First-principles data

hexagonal lanthanum oxide, interstitial Mn atom | DFT (r2SCAN) | Bader charge on Mn for defect charge state q = +5 1.92 e | Bader charge on Mn for defect charge state q = +4 1.86 e | Bader charge on Mn for defect charge state q = +3 1.66 e | Bader charge on Mn for defect charge state q = +2 1.36 e | Bader charge on Mn for defect charge state q = +1 0.92 e | Bader charge on Mn for defect charge state q = -1 0.12 e
rhombohedral bismuth selenide [R-3m], interstitial Mn atom | r²SCAN+rVV10 | Bader charge on Mn for defect charge state q = +2 1.18 e